When PtPdCo2Ge4 (space group Pm, no. 6) is calculated with PET-OMat-S (machine-learned potential), the lowest zone-centre optic mode frequency (negative when imaginary) is 75.96 cm^-1.